DFT results

Calculations on a Zn atom (bonded to 5 O; to 6 O without the defect; 3.45 Å from the defect) at an O vacancy holding one H (charge -1; as H on metal; the missing O was bonded to 1 In and 2 Zn; nearest metals Zn at 1.8 Å, Zn at 2.0 Å, In at 2.1 Å, In at 3.3 Å and Ga at 3.4 Å) in amorphous phase of In-Ga-Zn-O with 3:1:2 cation stoichiometry with r2SCAN (remark: not checked against measurements; a learned potential made the glass; it may ionize in a larger cell; metals trap two of the electrons, and in HSE06 such forms are almost never as stable as charge +1; without the cell's charged background, about 0.2 eV higher per unit of positive charge; with the core hole its sign may differ) yield an initial-state Zn 1s core-level binding energy shift relative to the Zn average in the defect-free film of -0.20 eV and an initial-state contribution to the Zn 1s binding energy shift, referenced to the same atom with no defect present of 0.13 eV. With PBEsol on r²SCAN geometries, we obtain for an added Ag atom in hydrogenated amorphous silicon carbide with 42% H (SiC:H) (charge q = +1, EF − E_VBM = Eg/2, mean of the per-cell minimum-energy sites) (remark: not checked against measurements; the glass is a bond-switching model) a heat of solution relative to bulk Ag of 2.39 eV and an insertion energy relative to an isolated Ag atom of -0.70 eV. With PBE0-D3(BJ)//ωB97X-D3(BJ), we obtain for gaseous Ni(Me-amd)2 (name: bis(N,N'-dimethylacetamidinato)nickel) (remark: not checked against measurements) a vertical ionization energy of 6.39 eV, an AIE of 6.16 eV, an adiabatic electron affinity (AEA) of 0.25 eV and an E(neutral) − E(anion) at the anion's equilibrium geometry of 0.83 eV. Calculations on the reaction O-AlMeCl* + OH → O-AlCl(OH)* + Me (ligand's substitution by a radical; following O-H* + AlMe2Cl → O-AlMeCl* + CH4; the grafted Al is bonded to one O and one OH of the surface) on α-cristobalite SiO2(101) surface with a single-silanol density of 4.9 nm⁻² (lateral cell area of 1.63 nm²) with ωB97M-V//r²SCAN+rVV10 (remark: not checked against measurements; the surface has already gained unpaired spins) yield an adsorption energy before reaction (negative if bound) of -1.41 eV. Calculations on the gas-phase protolysis NiCl2 + HI → NiClI + HCl with PW6B95-D3(BJ)//ωB97X-D3(BJ) (remark: the same calculation in ωB97M-V missed its lab check on transition metals' reaction enthalpies) yield a ΔrH(298 K) of -20.6 kJ/mol. With rev-vdW-DF2, we obtain for the RhCl adsorbate on the RhAl(110) slab with mixed Al–Rh termination and a pre-existing adlayer of 6.9 Al(CH3) units per nm² (lateral cell area: 1.01 nm²) (remark: an adsorbed state may be short-lived) a shortest Rh–Al bond length between adsorbate and surface of 2.39 Å, a shortest bond from adsorbate Rh to surface Rh of 2.88 Å and an intramolecular Rh–Cl bond length of the adsorbed species of 2.34 Å. Calculations on Fe5/Ag(111) (most stable configuration found, no reaction with the surface) with RPBE (remark: the same calculation in r2SCAN+rVV10 missed its lab check) yield an Eb = [n E_adatom/slab − E_cluster/slab − (n − 1) E_slab]/n of 1.08 eV, a binding energy of one atom to the rest of the adsorbed cluster, relative to an isolated adatom (positive if bound) of 1.72 eV, an E_f/atom, referenced to the bulk metal of 1.39 eV, a mean adsorption energy per atom relative to free atoms (positive = exothermic) of 2.88 eV and an energy required to break up into separate 3- and 2-atom clusters on the surface of 2.22 eV. Calculations on a surface O atom (bonded to 2 Ga, and to Ti of the adsorbate; 0.1 Å above the adsorbate-free surface's top heavy atom) beside the adsorbed product of the step TiCl4 → TiCl3* + Cl* on pristine β-Ga2O3(010) (adsorption density 0.73 nm⁻²) with r²SCAN on r²SCAN+rVV10 geometries (remark: the surface is metastable, as it has a lower form; the product may have lower forms) yield a ground-state partial charge on O from Bader analysis of -1.22 e and a q_Bader(O) with the core hole (hole charge included) of -0.78 e. Calculations on a Zn atom (bonded to 5 O; 3.83 Å from the defect) at an O vacancy holding two H (charge 0; as two H on metals; the missing O was bonded to 2 In, 1 Ga and 1 Zn; nearest metals Zn at 1.7 Å, Ga at 2.0 Å, In at 2.8 Å, In at 2.8 Å and In at 3.2 Å) in amorphous phase of In-Ga-Zn-O with 3:2:1 cation stoichiometry with LAK on r²SCAN geometries (remark: such values missed their lab check; a learned potential made the glass; includes a lasting rearrangement of the glass) yield a ⁶⁷Zn C_Q of -23.2 MHz. Calculations on gallium vacancy in the vicinity of the interface between a pseudomorphic Al0.5Ga0.5N layer and GaN(0001) (GaN side of interface 2, the N-face (000-1) of GaN facing Al0.5Ga0.5N, 1.6 Å in, 4 N neighbours) with HSE06 (remark: one site in one model; the defect moves or rebonds away from this site; a broken-symmetry spin state; this method missed its lab check) yield an effective correlation energy U_eff at charge state +1 of -0.11 eV. Calculations on a Mg_Al-Mg_Al pair in theta-Al2O3 [C2/m] (lowest-energy configuration for each charge state) with DD-r²SCAN (remark: the supercell may bias an open shell's anisotropy; not checked against measurements) yield a P_min (q = +1, EF at VBM), lowest principal value of the elastic dipole tensor Pij (P > 0 for expansion) of 10.5 eV, a second-largest principal value of the elastic dipole tensor Pij at q = +1 with the Fermi level at the valence band edge (positive sign for expansion) of 19.9 eV and a largest principal value of the elastic dipole tensor in charge state +1 with the Fermi level at the VBM (positive for lattice expansion) of 22.2 eV. With r2SCAN, we obtain for KTaO3 [Pm-3m] (cubic perovskite lattice, sheared along [1-10] on the (110) plane, other strains unconstrained) (remark: on a k-mesh that may miss the band edges) a theoretical band-gap energy under 0% shear deformation of 2.62 eV. Calculations on a Li_i center in GaP (dopant-favourable growth limit, μ_Li − μ_Li(elemental) = -0.82 eV) with r²SCAN with HSE06 band edges (remark: a lower state may be missing; not checked against measurements) yield a formation energy at the VBM for charge state +1 of -0.39 eV and a formation energy for EF in the middle of the band gap of 0.74 eV. With PBEsol, we obtain for the band of the C-H stretch of CH3 bonded to Si (the higher in wavenumber of 2 such; one mode per cell) at the reacting site after the step SiMe3(NMe2) → SiMe3* + NMe2* on bare (0001) surface of β-Si3N4 (A_cell = 1.5 nm²) (remark: not checked against measurements; the product may have lower forms; rough, from few k-points) an absolute IR intensity A per cell (E ∥ surface, both directions summed) of 7.3 km/mol. Calculations on the reaction ZrCp2Cl2(g) + 2 SiCl4(g) + 10 H2(g) → ZrSi2(s) + 5 C2H4(g) + 10 HCl(g) with rev-vdW-DF2 (remark: this method missed its lab check, putting depositions too far uphill) yield an E_elec(products) − E_elec(reactants) of 9.10 eV, a Gibbs reaction energy at 200 °C, all gases at 1 bar each of 7.23 eV, a Gibbs reaction energy at 300 °C, all gases at 1 bar each of 6.70 eV and a Gibbs reaction energy at 400 °C, all gases at 1 bar each of 6.21 eV. Calculations on 3-atom Re cluster on the clean buckled-dimer Ge(100)-p(2×2) surface (lowest energy found, reactions with the surface allowed) with r²SCAN+rVV10 (remark: this method missed its lab check; an atom lies within the surface; may include a change of the surface itself; the lowest form lies wholly beneath the top layer; it reacts with the surface, and a lower structure may well be missing) yield an Eb = [n E_adatom/slab − E_cluster/slab − (n − 1) E_slab]/n of 0.36 eV.